[HSE06] germanium-I, Si(Ge)-N(Ge) associate, at the measured lattice, charge 0, Cs symmetry, local vibrational mode: the highest of 5, shared by the defect's Si and N: harmonic wavenumber for a supercell of 64 lattice sites with single-k-point sampling = 679 1/cm
[r2SCAN+rVV10] β-Si₃N₄(101̄0) with 4.5 NH₂/nm² and 4.5 NH/nm², band of the wag of NH2 bonded to Si (mixed with the motion of the slab's own bonds; Si-N stretch of NH2 bonded to Si; 6 modes per cell), 1.3 nm² cell (remark: such values missed their lab check in r2SCAN+rVV10; less sure, as it couples to atoms that were held): intensity-weighted band center in the harmonic approximation = 704 1/cm
[r2SCAN+rVV10] otherwise H-covered Si0.25Ge0.75(001)-2×1, band of the antisymmetric Si-H stretch of SiH3 bonded to Si (4 modes per cell) at the reacting site after the step Si2H6(g) → SiH3* + SiH3* (at the two atoms of one dimer (bare Si and bare Si)), 2.5 nm² cell (remark: the product may have lower forms): intensity-weighted band center in the harmonic approximation = 2208 1/cm, anharmonic frequency (Morse estimate) = 2131 1/cm, harmonic frequency ω of the deuterated analog (D for H) = 1596 1/cm
[PBEsol] bare Ru(0001), band of the O-C stretch of CH3 bonded to O (mixed with the skeletal bend at Ru bonded to O and 9 Ru; one mode per cell) at the reacting site before the step OMe* + H* → MeOH (earlier: MeOH dissociates at a bond to H), 1.0 nm² cell (remark: such values missed their lab check in r2SCAN+rVV10): wave number (harmonic) = 1008 1/cm